First-principles data

Calculations on SnCdAg₂Br₆ (space group R3) with GW (G₀W₀@r2SCAN) yield a calculated smallest direct gap of 3.682 eV.